Calculated properties

Calculations on Cu$_{2}$Bi$_{2}$O$_{2}$SSe in No. 99 (uniaxial [001] strain of +2.4%) with r2SCAN+D4 yield an energy relative to the unstrained cell of 2.053 meV/atom and a uniaxial stress, positive in tension of 1.806 GPa.
With HSE06, we obtain for TiAl6 in C2/m a volume of 16.4 Å³ per atom.